Relaxed structures from a DFT study of Pd at the coincidence interface of Mo(110) with Ta-terminated WC-type TaN(0001)

They can include metastable forms and reference structures, such as a clean host or a free molecule. Learned potentials proposed many of the starting structures, and made any amorphous part.

A periodic cell (Mo89N42PdTa56), relaxed in r2SCAN with the first 43 atoms held:
188
Lattice="0 7.7175 0 -13.6428 0 0 -0.8689 -1.413 24.5561" pbc="T T T"
Mo -1.758 2.197 0.004
N -2.921 0.584 20.647
N -0.978 2.755 20.648
N -3.889 3.339 20.65
N -1.952 5.534 20.647
N -7.773 -1.166 20.66
N -10.701 -0.664 20.681
N -13.643 -0.034 20.654
N -5.828 1.098 20.654
N -8.746 1.564 20.668
N -11.68 2.104 20.679
N -6.8 3.826 20.656
N -9.723 4.302 20.677
N -12.662 4.89 20.669
N -4.857 6.083 20.653
Ta -3.247 -0.994 22.13
Ta -6.16 -0.54 22.134
Ta -9.056 -0.163 22.14
Ta -11.999 0.39 22.127
Ta -1.297 1.133 22.113
Ta -4.219 1.757 22.135
Ta -7.124 2.152 22.134
Ta -10.029 2.562 22.143
Ta -12.984 3.204 22.12
Ta -2.275 3.939 22.121
Ta -5.192 4.478 22.135
Ta -8.088 4.849 22.136
Ta -11.01 5.319 22.138
Ta -13.963 6.031 22.116
Mo -5.319 0.777 24.472
Mo -13.533 0.854 24.507
Mo -8.064 0.914 24.455
Mo -10.793 0.975 24.521
Mo -3.522 3.332 24.538
Mo -14.448 3.413 24.513
Mo -6.231 3.389 24.458
Mo -11.696 3.512 24.545
Mo -8.98 3.528 24.464
Mo -4.416 5.9 24.501
Mo -12.614 6.034 24.532
Mo -7.147 6.01 24.453
Mo -1.721 5.962 24.546
Mo -9.89 6.125 24.488
Mo -8.101 1.014 2.148
Mo -5.384 0.987 2.14
Mo -6.29 3.568 2.133
Mo -7.196 6.153 2.138
Mo -13.559 0.989 2.219
Mo -10.834 1.019 2.185
Mo -2.656 0.969 2.181
Mo -3.57 3.546 2.168
Mo -11.748 3.585 2.203
Mo -9.009 3.59 2.162
Mo -0.826 3.551 2.205
Mo -12.656 6.146 2.219
Mo -4.479 6.124 2.154
Mo -1.739 6.115 2.189
Mo -9.92 6.165 2.172
Mo -12.649 2.287 4.414
Mo -9.916 2.298 4.405
Mo -7.203 2.294 4.386
Mo -4.478 2.275 4.387
Mo -1.751 2.282 4.406
Mo -2.66 4.848 4.4
Mo -13.563 4.861 4.416
Mo -10.824 4.866 4.41
Mo -8.104 4.866 4.389
Mo -5.389 4.855 4.383
Mo -11.735 7.435 4.416
Mo -9.011 7.443 4.4
Mo -6.296 7.434 4.385
Mo -3.569 7.42 4.391
Mo -0.837 7.431 4.413
Mo -13.562 1.008 6.631
Mo -10.825 1.016 6.641
Mo -8.107 1.006 6.649
Mo -5.387 0.996 6.633
Mo -2.651 0.994 6.636
Mo -11.739 3.585 6.646
Mo -6.294 3.568 6.637
Mo -3.572 3.575 6.62
Mo -0.83 3.572 6.621
Mo -7.199 6.147 6.642
Mo -4.48 6.143 6.627
Mo -12.643 6.156 6.639
Mo -9.916 6.153 6.649
Mo -1.741 6.151 6.634
Mo -9.023 3.586 6.66
Mo -3.558 -0.304 8.843
Mo -11.714 -0.217 8.821
Mo -1.744 2.292 8.816
Mo -2.649 4.847 8.83
Mo -13.577 4.871 8.835
Mo -9.01 -0.267 8.894
Mo -6.294 -0.297 8.879
Mo -0.798 -0.288 8.871
Mo -12.655 2.317 8.862
Mo -9.912 2.32 8.896
Mo -7.198 2.285 8.891
Mo -4.478 2.263 8.851
Mo -5.387 4.843 8.861
Mo -10.848 4.914 8.9
Mo -8.101 4.866 8.893
Mo -2.659 0.979 11.044
Mo -3.576 3.495 11.021
Mo -5.369 0.9 11.09
Mo -8.102 1.013 11.133
Mo -13.584 1.124 11.063
Mo -10.867 1.077 11.096
Mo -6.273 3.498 11.117
Mo -9.027 3.616 11.126
Mo -0.818 3.64 11.079
Mo -11.726 3.669 11.067
Mo -7.179 6.104 11.126
Mo -4.475 6.05 11.06
Pd -12.644 6.243 11.088
Mo -9.889 6.24 11.104
Mo -1.823 6.151 11.083
Ta -9.065 -0.141 13.448
Ta -11.013 5.317 13.423
Ta -6.166 -0.5 13.456
Ta -12.002 0.361 13.465
Ta -1.287 1.061 13.477
Ta -4.222 1.759 13.457
Ta -7.135 2.193 13.457
Ta -10.037 2.569 13.451
Ta -12.982 3.143 13.473
Ta -2.269 3.903 13.474
Ta -5.193 4.504 13.454
Ta -8.103 4.881 13.455
Ta -13.945 5.969 13.452
Ta -3.25 6.703 13.472
N -10.695 -0.663 14.915
N -13.643 -0.067 14.93
N -2.925 0.572 14.946
N -5.83 1.109 14.938
N -8.748 1.576 14.929
N -11.674 2.089 14.916
N -0.976 2.728 14.937
N -3.893 3.338 14.94
N -6.803 3.84 14.936
N -9.727 4.31 14.916
N -12.66 4.859 14.911
N -1.946 5.516 14.94
N -4.861 6.088 14.941
N -7.774 6.565 14.934
Ta -9.084 -0.068 16.349
Ta -12.008 0.472 16.348
Ta -10.058 2.679 16.348
Ta -12.983 3.242 16.35
Ta -8.111 4.91 16.35
Ta -11.034 5.431 16.34
Ta -13.958 6.014 16.346
Ta -6.163 -0.569 16.352
Ta -1.291 1.074 16.354
Ta -4.216 1.653 16.354
Ta -7.136 2.172 16.352
Ta -2.268 3.846 16.354
Ta -5.19 4.404 16.353
Ta -3.241 6.611 16.356
N -10.707 -0.627 17.793
N -13.632 -0.046 17.792
N -2.915 0.545 17.795
N -5.836 1.083 17.796
N -8.758 1.591 17.797
N -11.681 2.135 17.795
N -0.965 2.728 17.794
N -3.889 3.303 17.795
N -6.809 3.825 17.796
N -9.734 4.339 17.795
N -12.657 4.903 17.791
N -1.938 5.498 17.794
N -4.863 6.055 17.796
N -7.784 6.565 17.797
Ta -3.241 -1.102 19.237
Ta -6.162 -0.573 19.239
Ta -9.084 -0.072 19.242
Ta -12.008 0.481 19.24
Ta -1.291 1.083 19.234
Ta -4.215 1.653 19.238
Ta -7.135 2.166 19.24
Ta -10.059 2.677 19.244
Ta -12.982 3.253 19.238
Ta -2.267 3.852 19.235
Ta -5.189 4.402 19.239
Ta -8.11 4.904 19.241
Ta -11.034 5.433 19.241
Ta -13.958 6.027 19.235

A periodic cell (Mo89N42PdTa56), relaxed in r2SCAN with the first 43 atoms held:
188
Lattice="0 7.7175 0 -13.6428 0 0 -0.8689 -1.413 24.5561" pbc="T T T"
Mo -1.758 2.197 0.004
N -2.921 0.584 20.647
N -0.978 2.755 20.648
N -3.889 3.339 20.65
N -1.952 5.534 20.647
N -7.773 -1.166 20.66
N -10.701 -0.664 20.681
N -13.643 -0.034 20.654
N -5.828 1.098 20.654
N -8.746 1.564 20.668
N -11.68 2.104 20.679
N -6.8 3.826 20.656
N -9.723 4.302 20.677
N -12.662 4.89 20.669
N -4.857 6.083 20.653
Ta -3.247 -0.994 22.13
Ta -6.16 -0.54 22.134
Ta -9.056 -0.163 22.14
Ta -11.999 0.39 22.127
Ta -1.297 1.133 22.113
Ta -4.219 1.757 22.135
Ta -7.124 2.152 22.134
Ta -10.029 2.562 22.143
Ta -12.984 3.204 22.12
Ta -2.275 3.939 22.121
Ta -5.192 4.478 22.135
Ta -8.088 4.849 22.136
Ta -11.01 5.319 22.138
Ta -13.963 6.031 22.116
Mo -5.319 0.777 24.472
Mo -13.533 0.854 24.507
Mo -8.064 0.914 24.455
Mo -10.793 0.975 24.521
Mo -3.522 3.332 24.538
Mo -14.448 3.413 24.513
Mo -6.231 3.389 24.458
Mo -11.696 3.512 24.545
Mo -8.98 3.528 24.464
Mo -4.416 5.9 24.501
Mo -12.614 6.034 24.532
Mo -7.147 6.01 24.453
Mo -1.721 5.962 24.546
Mo -9.89 6.125 24.488
Mo -8.1 1.005 2.148
Mo -5.382 0.976 2.139
Mo -6.288 3.56 2.135
Mo -7.193 6.144 2.138
Mo -13.558 0.98 2.218
Mo -10.833 1.01 2.184
Mo -2.655 0.961 2.18
Mo -3.568 3.537 2.17
Mo -0.823 3.539 2.203
Mo -11.745 3.575 2.203
Mo -9.006 3.582 2.16
Mo -12.652 6.136 2.218
Mo -4.477 6.115 2.154
Mo -1.737 6.106 2.19
Mo -9.916 6.156 2.171
Mo -12.642 2.27 4.415
Mo -9.912 2.279 4.403
Mo -7.194 2.273 4.383
Mo -4.476 2.26 4.385
Mo -1.746 2.263 4.408
Mo -13.561 4.841 4.412
Mo -10.82 4.847 4.412
Mo -5.384 4.84 4.386
Mo -2.655 4.831 4.4
Mo -8.101 4.85 4.393
Mo -11.73 7.414 4.413
Mo -9.006 7.426 4.397
Mo -6.293 7.418 4.384
Mo -3.564 7.4 4.393
Mo -0.835 7.412 4.409
Mo -13.552 0.974 6.622
Mo -10.822 0.986 6.648
Mo -5.38 0.967 6.633
Mo -2.654 0.976 6.622
Mo -6.287 3.544 6.638
Mo -3.565 3.546 6.624
Mo -11.727 3.558 6.642
Mo -9.001 3.551 6.645
Mo -0.82 3.551 6.635
Mo -12.644 6.128 6.632
Mo -9.909 6.133 6.641
Mo -7.193 6.121 6.644
Mo -4.472 6.114 6.628
Mo -1.729 6.113 6.64
Mo -8.109 0.984 6.657
Mo -3.554 -0.343 8.847
Mo -0.824 -0.31 8.819
Mo -1.73 2.248 8.82
Mo -12.657 2.261 8.842
Mo -2.636 4.81 8.838
Mo -10.795 4.891 8.821
Mo -11.731 -0.292 8.871
Mo -8.993 -0.294 8.897
Mo -6.283 -0.328 8.88
Mo -4.469 2.234 8.851
Mo -9.929 2.301 8.905
Mo -7.187 2.251 8.887
Mo -13.521 4.828 8.883
Mo -8.095 4.835 8.894
Mo -5.38 4.81 8.866
Mo -2.66 0.909 11.023
Mo -3.565 3.454 11.037
Mo -5.355 0.867 11.1
Mo -13.534 1.045 11.063
Mo -10.8 1.047 11.078
Mo -8.101 0.968 11.127
Mo -6.257 3.461 11.118
Mo -0.894 3.547 11.096
Pd -11.711 3.627 11.09
Mo -8.964 3.594 11.115
Mo -4.459 6.002 11.064
Mo -7.178 6.082 11.129
Mo -1.736 6.106 11.071
Mo -12.655 6.234 11.066
Mo -9.948 6.159 11.11
Ta -10.047 2.589 13.428
Ta -8.106 4.87 13.449
Ta -6.175 -0.509 13.455
Ta -9.074 -0.147 13.45
Ta -12.002 0.388 13.463
Ta -1.298 1.124 13.473
Ta -4.228 1.772 13.454
Ta -7.143 2.18 13.455
Ta -12.975 3.204 13.451
Ta -2.282 3.931 13.478
Ta -5.202 4.505 13.455
Ta -11.032 5.333 13.464
Ta -13.964 6.001 13.483
Ta -3.259 6.723 13.463
N -10.705 -0.655 14.917
N -13.645 -0.039 14.931
N -2.927 0.59 14.939
N -5.837 1.113 14.936
N -8.76 1.581 14.921
N -11.691 2.106 14.908
N -0.977 2.754 14.938
N -3.897 3.347 14.942
N -6.808 3.839 14.934
N -9.727 4.32 14.92
N -12.671 4.888 14.929
N -1.958 5.532 14.948
N -4.866 6.094 14.939
N -7.782 6.567 14.931
Ta -9.089 -0.061 16.348
Ta -12.013 0.487 16.348
Ta -7.142 2.175 16.35
Ta -10.065 2.686 16.342
Ta -12.988 3.256 16.347
Ta -8.115 4.914 16.349
Ta -11.038 5.44 16.349
Ta -6.168 -0.564 16.351
Ta -1.297 1.089 16.353
Ta -4.221 1.661 16.352
Ta -2.272 3.858 16.357
Ta -5.195 4.41 16.352
Ta -13.964 6.032 16.356
Ta -3.247 6.622 16.354
N -10.71 -0.619 17.797
N -13.636 -0.034 17.795
N -2.918 0.553 17.794
N -5.839 1.087 17.795
N -8.762 1.597 17.795
N -11.685 2.144 17.793
N -0.966 2.737 17.795
N -3.893 3.309 17.796
N -6.813 3.828 17.795
N -9.736 4.343 17.795
N -12.661 4.91 17.795
N -1.943 5.507 17.796
N -4.866 6.06 17.795
N -7.787 6.57 17.796
Ta -3.243 -1.099 19.236
Ta -6.164 -0.571 19.239
Ta -9.086 -0.069 19.242
Ta -12.009 0.485 19.24
Ta -1.293 1.088 19.234
Ta -4.217 1.656 19.237
Ta -7.137 2.168 19.239
Ta -10.061 2.68 19.243
Ta -12.984 3.257 19.238
Ta -2.269 3.856 19.235
Ta -5.191 4.404 19.238
Ta -8.111 4.906 19.24
Ta -11.035 5.437 19.244
Ta -13.96 6.032 19.237

A periodic cell (Mo89N42PdTa56), relaxed in r2SCAN with the first 43 atoms held:
188
Lattice="0 7.7175 0 -13.6428 0 0 -0.8689 -1.413 24.5561" pbc="T T T"
Mo -1.758 2.197 0.004
N -2.921 0.584 20.647
N -0.978 2.755 20.648
N -3.889 3.339 20.65
N -1.952 5.534 20.647
N -7.773 -1.166 20.66
N -10.701 -0.664 20.681
N -13.643 -0.034 20.654
N -5.828 1.098 20.654
N -8.746 1.564 20.668
N -11.68 2.104 20.679
N -6.8 3.826 20.656
N -9.723 4.302 20.677
N -12.662 4.89 20.669
N -4.857 6.083 20.653
Ta -3.247 -0.994 22.13
Ta -6.16 -0.54 22.134
Ta -9.056 -0.163 22.14
Ta -11.999 0.39 22.127
Ta -1.297 1.133 22.113
Ta -4.219 1.757 22.135
Ta -7.124 2.152 22.134
Ta -10.029 2.562 22.143
Ta -12.984 3.204 22.12
Ta -2.275 3.939 22.121
Ta -5.192 4.478 22.135
Ta -8.088 4.849 22.136
Ta -11.01 5.319 22.138
Ta -13.963 6.031 22.116
Mo -5.319 0.777 24.472
Mo -13.533 0.854 24.507
Mo -8.064 0.914 24.455
Mo -10.793 0.975 24.521
Mo -3.522 3.332 24.538
Mo -14.448 3.413 24.513
Mo -6.231 3.389 24.458
Mo -11.696 3.512 24.545
Mo -8.98 3.528 24.464
Mo -4.416 5.9 24.501
Mo -12.614 6.034 24.532
Mo -7.147 6.01 24.453
Mo -1.721 5.962 24.546
Mo -9.89 6.125 24.488
Mo -8.097 1.004 2.145
Mo -5.384 0.973 2.139
Mo -6.287 3.557 2.133
Mo -7.192 6.141 2.136
Mo -13.562 0.976 2.215
Mo -10.83 1.007 2.184
Mo -2.657 0.956 2.18
Mo -3.571 3.532 2.168
Mo -0.826 3.539 2.201
Mo -11.747 3.572 2.198
Mo -9.006 3.579 2.159
Mo -12.655 6.134 2.214
Mo -4.479 6.113 2.152
Mo -1.74 6.101 2.189
Mo -9.916 6.155 2.167
Mo -12.647 2.265 4.407
Mo -9.913 2.272 4.397
Mo -7.198 2.265 4.384
Mo -4.479 2.255 4.386
Mo -1.75 2.258 4.405
Mo -13.556 4.829 4.417
Mo -10.822 4.843 4.404
Mo -8.096 4.848 4.376
Mo -5.388 4.831 4.384
Mo -2.66 4.827 4.396
Mo -11.738 7.403 4.396
Mo -9.008 7.416 4.397
Mo -6.302 7.416 4.393
Mo -3.569 7.394 4.388
Mo -0.836 7.406 4.408
Mo -13.554 0.964 6.622
Mo -10.835 0.956 6.602
Mo -5.385 0.955 6.631
Mo -2.659 0.963 6.621
Mo -6.295 3.535 6.64
Mo -3.573 3.531 6.623
Mo -0.829 3.54 6.621
Mo -8.995 3.573 6.598
Mo -12.642 6.116 6.627
Mo -9.913 6.121 6.638
Mo -7.195 6.111 6.643
Mo -4.48 6.104 6.631
Mo -1.747 6.107 6.623
Mo -8.125 0.988 6.677
Mo -11.71 3.531 6.657
Mo -3.562 -0.355 8.846
Mo -0.822 -0.336 8.818
Mo -1.742 2.23 8.822
Mo -12.69 2.262 8.843
Mo -13.552 4.834 8.82
Mo -2.643 4.792 8.836
Mo -8.989 -0.361 8.891
Mo -6.301 -0.36 8.89
Mo -11.713 -0.26 8.853
Mo -7.134 2.232 8.895
Mo -4.468 2.213 8.855
Pd -9.883 2.272 8.853
Mo -8.123 4.767 8.897
Mo -5.386 4.799 8.869
Mo -10.838 4.878 8.86
Mo -2.658 0.882 11.025
Mo -3.563 3.426 11.037
Mo -11.697 3.578 11
Mo -5.356 0.847 11.11
Mo -13.553 0.94 11.074
Mo -10.837 0.998 11.101
Mo -8.12 0.998 11.104
Mo -6.265 3.453 11.122
Mo -0.829 3.504 11.082
Mo -4.456 5.984 11.071
Mo -12.643 6.119 11.06
Mo -7.179 6.067 11.134
Mo -1.747 6.06 11.055
Mo -9.922 6.2 11.107
Mo -9.02 3.606 11.159
Ta -11.015 5.33 13.447
Ta -6.173 -0.504 13.457
Ta -9.064 -0.129 13.451
Ta -12.008 0.407 13.479
Ta -1.307 1.129 13.475
Ta -4.229 1.778 13.456
Ta -7.137 2.184 13.458
Ta -10.035 2.597 13.452
Ta -12.983 3.206 13.455
Ta -2.284 3.938 13.472
Ta -5.203 4.504 13.456
Ta -8.091 4.889 13.466
Ta -13.973 6.03 13.478
Ta -3.259 6.729 13.462
N -10.705 -0.649 14.911
N -13.652 -0.031 14.937
N -2.929 0.593 14.943
N -5.835 1.116 14.939
N -8.752 1.584 14.926
N -11.685 2.115 14.913
N -0.98 2.76 14.938
N -3.896 3.35 14.942
N -6.805 3.843 14.94
N -9.726 4.321 14.92
N -12.664 4.896 14.917
N -1.959 5.539 14.944
N -4.865 6.097 14.94
N -7.78 6.573 14.937
Ta -10.064 2.689 16.349
Ta -12.987 3.262 16.348
Ta -11.038 5.445 16.347
Ta -6.167 -0.561 16.354
Ta -9.089 -0.058 16.35
Ta -12.013 0.49 16.352
Ta -1.296 1.093 16.355
Ta -4.22 1.664 16.354
Ta -7.139 2.179 16.353
Ta -2.27 3.862 16.355
Ta -5.193 4.413 16.354
Ta -8.114 4.918 16.354
Ta -13.964 6.036 16.354
Ta -3.246 6.625 16.354
N -10.71 -0.617 17.796
N -13.636 -0.032 17.795
N -2.918 0.555 17.795
N -5.838 1.089 17.797
N -8.761 1.598 17.797
N -11.685 2.147 17.796
N -0.966 2.741 17.794
N -3.891 3.312 17.796
N -6.811 3.831 17.798
N -9.736 4.346 17.797
N -12.66 4.914 17.794
N -1.943 5.509 17.795
N -4.865 6.062 17.797
N -7.786 6.572 17.797
Ta -3.243 -1.097 19.237
Ta -6.163 -0.57 19.24
Ta -9.086 -0.068 19.243
Ta -12.01 0.486 19.241
Ta -1.293 1.089 19.234
Ta -4.217 1.658 19.238
Ta -7.137 2.169 19.24
Ta -10.061 2.681 19.245
Ta -12.984 3.259 19.238
Ta -2.268 3.858 19.235
Ta -5.19 4.406 19.239
Ta -8.111 4.908 19.242
Ta -11.036 5.438 19.244
Ta -13.96 6.033 19.237

A slab (Mo90N42PdTa56), relaxed in r2SCAN with the first 43 atoms held:
189
Lattice="0 7.7175 0 -13.6428 0 0 0 0 35.09" pbc="T T F"
N -2.921 0.584 13.675
N -5.828 1.098 13.682
N -8.746 1.564 13.696
N -11.68 2.104 13.707
N -0.978 2.755 13.675
N -3.889 3.339 13.678
N -6.8 3.826 13.684
N -9.723 4.302 13.704
N -12.662 4.89 13.697
N -1.952 5.534 13.675
N -4.857 6.083 13.681
N -7.773 6.551 13.688
N -10.701 7.053 13.709
N 0 7.683 13.682
Ta -1.297 1.133 15.141
Ta -12.984 3.204 15.148
Ta -2.275 3.939 15.149
Ta -0.32 6.031 15.143
Ta -11.999 0.39 15.154
Ta -4.219 1.757 15.163
Ta -7.124 2.152 15.162
Ta -10.029 2.562 15.171
Ta -5.192 4.478 15.163
Ta -8.088 4.849 15.164
Ta -11.01 5.319 15.166
Ta -3.247 6.723 15.158
Ta -6.16 7.177 15.162
Ta -9.056 7.554 15.168
Mo -5.319 0.777 17.499
Mo -13.533 0.854 17.535
Mo -8.064 0.914 17.482
Mo -10.793 0.975 17.549
Mo -6.231 3.389 17.485
Mo -0.805 3.413 17.541
Mo -8.98 3.528 17.492
Mo -4.416 5.9 17.528
Mo -7.147 6.01 17.481
Mo -9.89 6.125 17.516
Mo -2.626 0.784 17.587
Mo -3.522 3.332 17.566
Mo -11.696 3.512 17.573
Mo -12.614 6.034 17.56
Mo -1.721 5.962 17.573
Pd -12.639 4.942 4.545
Ta -12.002 0.509 6.505
Ta -1.294 1.07 6.511
Ta -4.209 1.628 6.502
Ta -7.133 2.175 6.503
Ta -10.05 2.709 6.503
Ta -12.986 3.235 6.486
Ta -2.27 3.826 6.497
Ta -5.183 4.383 6.501
Ta -8.099 4.926 6.51
Ta -10.995 5.48 6.489
Ta -0.339 6.047 6.487
Ta -3.242 6.589 6.506
Ta -6.157 7.14 6.503
Ta -9.076 7.684 6.512
N -12.655 4.92 7.947
N -2.916 0.524 7.972
N -5.835 1.074 7.971
N -8.759 1.619 7.973
N -11.681 2.149 7.969
N -0.967 2.717 7.972
N -3.882 3.283 7.966
N -6.806 3.826 7.973
N -9.721 4.367 7.976
N -1.946 5.486 7.97
N -4.863 6.037 7.971
N -7.78 6.58 7.975
N -10.697 7.126 7.977
N -13.637 7.685 7.973
Ta -12.008 0.503 9.383
Ta -1.289 1.069 9.381
Ta -4.213 1.627 9.378
Ta -7.136 2.169 9.382
Ta -10.059 2.708 9.384
Ta -12.982 3.265 9.376
Ta -2.262 3.83 9.376
Ta -5.186 4.381 9.379
Ta -8.11 4.919 9.385
Ta -11.033 5.463 9.381
Ta -0.313 6.024 9.376
Ta -3.239 6.588 9.379
Ta -6.162 7.134 9.381
Ta -9.085 7.671 9.386
N -2.915 0.534 10.821
N -5.835 1.075 10.824
N -8.758 1.603 10.831
N -11.682 2.152 10.829
N -0.963 2.729 10.821
N -3.887 3.291 10.82
N -6.808 3.823 10.826
N -9.733 4.354 10.832
N -12.657 4.915 10.822
N -1.939 5.491 10.82
N -4.862 6.043 10.822
N -7.783 6.571 10.83
N -10.707 7.109 10.832
N -13.632 7.679 10.824
Ta -12.009 0.488 12.272
Ta -1.292 1.083 12.262
Ta -4.215 1.649 12.266
Ta -7.134 2.166 12.27
Ta -10.059 2.683 12.276
Ta -12.984 3.258 12.267
Ta -2.267 3.85 12.262
Ta -5.187 4.398 12.267
Ta -8.109 4.907 12.273
Ta -11.035 5.44 12.274
Ta -0.317 6.03 12.264
Ta -3.241 6.611 12.264
Ta -6.161 7.142 12.269
Ta -9.084 7.651 12.275
Mo -4.436 2.126 19.746
Mo -9.879 2.173 19.734
Mo -7.158 2.153 19.708
Mo -10.792 4.747 19.747
Mo -8.065 4.736 19.711
Mo -5.345 4.705 19.729
Mo -8.971 7.315 19.721
Mo -6.251 7.286 19.714
Mo -1.696 2.13 19.784
Mo -12.621 2.165 19.78
Mo -13.529 4.726 19.797
Mo -2.609 4.696 19.769
Mo -11.708 7.318 19.761
Mo -3.524 7.267 19.759
Mo -0.79 7.286 19.797
Mo -13.523 0.863 21.991
Mo -10.791 0.871 21.974
Mo -8.07 0.867 21.954
Mo -5.348 0.854 21.961
Mo -2.621 0.858 21.988
Mo -11.698 3.44 21.983
Mo -8.977 3.443 21.959
Mo -6.257 3.431 21.955
Mo -3.53 3.425 21.98
Mo -0.796 3.435 21.992
Mo -12.609 6.009 21.988
Mo -9.884 6.018 21.966
Mo -7.164 6.008 21.953
Mo -4.439 5.997 21.97
Mo -1.71 6.006 21.992
Mo -12.615 2.149 24.213
Mo -9.885 2.149 24.203
Mo -1.704 2.149 24.214
Mo -7.161 2.151 24.197
Mo -4.437 2.151 24.203
Mo -13.525 4.721 24.213
Mo -10.795 4.722 24.208
Mo -8.068 4.723 24.197
Mo -5.346 4.724 24.2
Mo -2.615 4.722 24.212
Mo -11.705 7.294 24.212
Mo -8.976 7.295 24.198
Mo -6.254 7.296 24.198
Mo -3.526 7.295 24.208
Mo -0.793 7.294 24.214
Mo -10.794 0.861 26.447
Mo -8.07 0.862 26.44
Mo -5.346 0.861 26.442
Mo -2.619 0.862 26.448
Mo -11.704 3.434 26.449
Mo -8.977 3.435 26.442
Mo -6.254 3.434 26.44
Mo -3.529 3.434 26.446
Mo -9.885 6.007 26.444
Mo -7.162 6.007 26.439
Mo -4.438 6.006 26.444
Mo -1.707 6.007 26.45
Mo -13.527 0.861 26.452
Mo -0.796 3.434 26.451
Mo -12.615 6.007 26.451
Mo -12.617 2.145 28.573
Mo -9.886 2.144 28.572
Mo -7.161 2.147 28.569
Mo -4.435 2.153 28.572
Mo -1.706 2.152 28.574
Mo -13.528 4.72 28.574
Mo -10.796 4.716 28.572
Mo -8.069 4.718 28.569
Mo -5.344 4.725 28.57
Mo -2.615 4.725 28.573
Mo -11.706 7.289 28.573
Mo -8.978 7.289 28.57
Mo -6.253 7.295 28.57
Mo -3.525 7.298 28.573
Mo -0.796 7.295 28.574
